Simulation summary

alpha-Al2O3 in R-3c, Os on Al's site, charge +1, spin 1, about C1 symmetry, nucleus: Os with 6 O at 1.94 to 2.02 Å, part of the defect and with the most spin; HSE06 hybrid DFT (remark: transition-metal guests' couplings missed their lab check; not fully relaxed; the orbital term is left out, and may be large; the isotropic part lacks core polarization; in a test radical the isotropic part was over 25% off the all-electron value); axial part b of the ¹⁸⁹Os hyperfine interaction (A∥ = a_iso + 2b) 45.0 MHz
4H-SiC, Os substitutional on Si (Os_Si), 4H polytype, charge -1, spin 1/2, on the hexagonal site of Si, about Cs symmetry, nucleus: Os with 4 C at 2.00 to 2.06 Å, part of the defect and with the most spin; DD-PBE0 on HSE06 geometries (remark: transition-metal guests' couplings missed their lab check; the orbital term is left out, and may be large; the isotropic part lacks core polarization); axial part b of the ¹⁸⁹Os hyperfine interaction (A∥ = a_iso + 2b) 77.9 MHz
antiferrodistortive SrTiO3, Os substitutional on Ti (Os_Ti), charge +3, spin 1/2, about C1 symmetry, nucleus: Os with 6 O at 1.82 to 1.89 Å, part of the defect and with the most spin; PBEsol on HSE06 geometries (remark: transition-metal guests' couplings missed their lab check; some of the distortion may be the host's own; the orbital term is left out, and may be large; the isotropic part lacks core polarization); axial part b of the ¹⁸⁹Os hyperfine interaction (A∥ = a_iso + 2b) -68.0 MHz